neutral Be atom interacting with a neutral Pb atom in vacuum, classical trajectories on the repulsive branch of the lowest potential curve found, at the stated c.m. energy
functional: scalar-relativistic CCSD(T)
remark: not checked against measurements
momentum-transfer cross section (at 100 eV): 2.77 Å²
momentum-transfer cross section (at 300 eV): 1.54 Å²
momentum-transfer cross section (at 1000 eV): 0.700 Å²

neutral H atom interacting with a neutral Hg atom in vacuum, classical trajectories on the repulsive branch of the lowest potential curve found, at the stated c.m. energy
functional: scalar-relativistic Hartree-Fock
remark: not checked against measurements
momentum-transfer cross section (at 100 eV): 1.23 Å²
momentum-transfer cross section (at 300 eV): 0.613 Å²
momentum-transfer cross section (at 1000 eV): 0.239 Å²
momentum-transfer cross section (at 3000 eV): 0.0877 Å²

neutral Cu atom interacting with a neutral Ba atom in vacuum, classical trajectories on the repulsive branch of the lowest potential curve found, at the stated c.m. energy
functional: scalar-relativistic r2SCAN
remark: not checked against measurements
momentum-transfer cross section (at 100 eV): 4.35 Å²
momentum-transfer cross section (at 300 eV): 2.80 Å²
momentum-transfer cross section (at 1000 eV): 1.59 Å²
momentum-transfer cross section (at 3000 eV): 0.845 Å²

an isolated pair of neutral Ge and Hf atoms, lowest electronic state found, classical scattering by the repulsive part of the potential, by centre-of-mass energy
functional: scalar-relativistic ωB97M-V
remark: not checked against measurements
momentum-transfer cross section (at 100 eV): 4.57 Å²
momentum-transfer cross section (at 300 eV): 2.92 Å²
momentum-transfer cross section (at 1000 eV): 1.65 Å²
momentum-transfer cross section (at 3000 eV): 0.928 Å²

an isolated pair of neutral Cu and Y atoms, lowest electronic state found, classical scattering by the repulsive part of the potential, by centre-of-mass energy
functional: scalar-relativistic LDA
remark: not checked against measurements
momentum-transfer cross section (at 100 eV): 3.80 Å²
momentum-transfer cross section (at 300 eV): 2.40 Å²
momentum-transfer cross section (at 1000 eV): 1.37 Å²
momentum-transfer cross section (at 3000 eV): 0.724 Å²

neutral Zn atom interacting with a neutral Rh atom in vacuum, classical trajectories on the repulsive branch of the lowest potential curve found, at the stated c.m. energy
functional: scalar-relativistic ωB97M-V
remark: not checked against measurements
momentum-transfer cross section (at 100 eV): 4.17 Å²
momentum-transfer cross section (at 300 eV): 2.62 Å²
momentum-transfer cross section (at 1000 eV): 1.44 Å²
momentum-transfer cross section (at 3000 eV): 0.785 Å²

an isolated pair of neutral F and Rb atoms, lowest electronic state found, classical scattering by the repulsive part of the potential, by centre-of-mass energy
functional: scalar-relativistic PBE0
remark: not checked against measurements
momentum-transfer cross section (at 100 eV): 2.75 Å²
momentum-transfer cross section (at 300 eV): 1.66 Å²
momentum-transfer cross section (at 1000 eV): 0.811 Å²
momentum-transfer cross section (at 3000 eV): 0.363 Å²

neutral La atom interacting with a neutral Hf atom in vacuum, classical trajectories on the repulsive branch of the lowest potential curve found, at the stated c.m. energy
functional: scalar-relativistic CCSD(T)
remark: not checked against measurements
momentum-transfer cross section (at 100 eV): 5.71 Å²
momentum-transfer cross section (at 300 eV): 3.71 Å²
momentum-transfer cross section (at 1000 eV): 2.13 Å²

neutral Se atom interacting with a neutral Os atom in vacuum, classical trajectories on the repulsive branch of the lowest potential curve found, at the stated c.m. energy
functional: scalar-relativistic Hartree-Fock
remark: not checked against measurements
momentum-transfer cross section (at 100 eV): 4.85 Å²
momentum-transfer cross section (at 300 eV): 3.14 Å²
momentum-transfer cross section (at 1000 eV): 1.76 Å²
momentum-transfer cross section (at 3000 eV): 0.982 Å²

neutral Y atom interacting with a neutral Bi atom in vacuum, classical trajectories on the repulsive branch of the lowest potential curve found, at the stated c.m. energy
functional: scalar-relativistic CCSD(T)
remark: not checked against measurements; less sure, as one determinant describes the pair poorly
momentum-transfer cross section (at 100 eV): 6.00 Å²
momentum-transfer cross section (at 300 eV): 3.74 Å²
momentum-transfer cross section (at 1000 eV): 2.09 Å²
momentum-transfer cross section (at 3000 eV): 1.15 Å²

neutral Mn atom interacting with a neutral Y atom in vacuum, classical trajectories on the repulsive branch of the lowest potential curve found, at the stated c.m. energy
functional: scalar-relativistic LDA
remark: not checked against measurements
momentum-transfer cross section (at 100 eV): 3.58 Å²
momentum-transfer cross section (at 300 eV): 2.33 Å²
momentum-transfer cross section (at 1000 eV): 1.32 Å²
momentum-transfer cross section (at 3000 eV): 0.673 Å²

neutral Fe atom interacting with a neutral Co atom in vacuum, classical trajectories on the repulsive branch of the lowest potential curve found, at the stated c.m. energy
functional: scalar-relativistic CCSD(T)
remark: not checked against measurements; less sure, as one determinant describes the pair poorly
momentum-transfer cross section (at 100 eV): 2.96 Å²
momentum-transfer cross section (at 300 eV): 1.88 Å²
momentum-transfer cross section (at 1000 eV): 1.03 Å²
momentum-transfer cross section (at 3000 eV): 0.550 Å²